Q: What does PBE0-D3(BJ) give for gaseous Cu(nacnac)(PEt3) (nacnac: N,N'-dimethyl-2,4-pentanediiminato)?
A: The μ is 3.27 D, the E_HOMO is -4.75 eV, the theoretical HOMO/LUMO gap, ΔE_H-L is 4.47 eV, the ZPVE is 1035.2 kJ mol⁻¹, the S°(298 K) is 673 J/(mol K) and the strongest IR band position (harmonic) is 1539 1/cm.